Calculated properties

Q: What does ωB97M-V//r2SCAN+rVV10 give for W(CO)6 adsorbed on α-quartz SiO2(0001) with 9.7 × 10¹⁴ geminal silanols per cm² (adsorbed without dissociation, 0.70/nm²) (remark: the same calculation in r2SCAN+rVV10 missed its lab check)?
A: The binding energy to the surface (negative if bound) is -0.61 eV.

Task: estimate the RPBE-D3//r2SCAN+rVV10 result for HNMe2 adsorbed on Si(100)-(2×1), with one H on each dimer atom (adsorbed without dissociation, 0.85/nm²) (remark: not checked against measurements).
Answer: binding energy to the surface (negative if bound) -0.29 eV

Task: estimate the ωB97M-V//r2SCAN+rVV10 result for NbCl5 adsorbed on the amorphous HfO2 surface carrying 6.7 OH per square nanometre (adsorbed without dissociation, 0.84/nm²) (remark: not checked against measurements; one small patch, and a learned potential made the glass; a bond of the surface opens).
Answer: binding energy to the surface (negative if bound) -2.46 eV

Task: estimate the rev-vdW-DF2//r2SCAN+rVV10 result for W(NtBu)2(NMe2)2 adsorbed on fluorinated α-Al2O3(0001), with 15.3 bridging F per nm² (adsorbed without dissociation, 0.73/nm²) (remark: not checked against measurements).
Answer: binding energy to the surface (negative if bound) -0.61 eV